Computed values

rev-vdW-DF2 predicts that the band of the Si-O stretch of OH bonded to Hf and Si (one mode per cell) at the reacting site after the step O-H* + HfBr4 → O-HfBr3* + HBr on α-cristobalite SiO2(101) surface with 4.9 single silanol groups per nm² (cell covering 1.6 square nanometres) (remark: not checked against measurements; the product may have lower forms; less sure, as it couples to atoms that were held) has an out-of-plane IR intensity per cell of 35 km/mol.